{"compound": "tetragonal P42/nmc ZrO₂ co-doped with Al on 6.25% of cation sites and H on 3.12% of anion sites", "system": "cell and ions relaxed to zero stress, single Zr₃₀Al₂O₆₂H₂ SQS cell", "method": "LDA", "remark": "the same calculation in r2SCAN+rVV10 missed its lab check", "energy relative to the polar Pca21 phase [meV per formula unit]": -13.2}
{"compound": "Sr:Hf₀.₅Zr₀.₅O₂, monoclinic P21/c, with Sr on 3.12% of cation sites, compensating V_O on 1.56% and uncompensated V_O on 1.56% of O sites", "system": "cell and ions relaxed to zero stress, single Zr₁₆Hf₁₅SrO₆₂ SQS cell", "method": "HSE06 on r²SCAN+rVV10 geometries", "remark": "not checked against measurements", "energy relative to the polar Pca21 phase [meV per formula unit]": -46.9}